Simulation summary

compound	space group	case	method	ionisation energy [eV]
CuAlSTe	Cc	(010) surface, 11.9 Å film	N12	4.98
RbBeCl₃(010) surface	Cmc2₁	slab thickness = 13.7 Å	MS2	6.97
GaVO4	Cmcm	(110) surface, 4.6 Å film	vdW-DF-C09	8.44
LiGaSi₂O₆(001) surface	C2/c	slab thickness = 9.9 Å	r2SCAN meta-GGA	6.57
SiSn(001) surface	P4₃22	H-passivated thin film, t = 5.9 Å	vdW-DF-cx	5.21
Al₂PSb(112̄0) surface	R3m	slab thickness = 4.1 Å	r²SCAN+D3(BJ)-ATM+SOC	5.71
Hf₂ZrTiS₈	Pm	nanosheet, 1L	HSE06+D3	6.84
Ag₂PbBr₄(110) surface	C2/m	slab thickness = 4.2 Å	GGA-PBEsol	6.31
SrSn₂As₂(112̄0) surface	R3̄m	slab thickness = 4.2 Å	r2SCAN meta-GGA	3.79
CsAuSe3	C2/c	(010) surface, 13.1 Å film	HISS	6.06
CdZn3S2Se2	Cm	(010) surface, 7.9 Å film	DFT-LDA	6.00
ZrS3	P21/m	sheet, 2 layers	HISS	7.00
Zn₅S₂SeTe₂(100) surface	I4̄m2	slab thickness = 4.0 Å	HSE06 hybrid DFT	5.65
Ba₃CrN₃(0001) surface	P6₃/m	slab thickness = 10.8 Å	GGA-PBEsol	2.17
AgZnGaS₃(010) surface	Cm	slab thickness = 5.7 Å	DFT-LDA	6.03
Hg3STe2	I-4m2	(100) surface, 4.5 Å film	TASK	5.17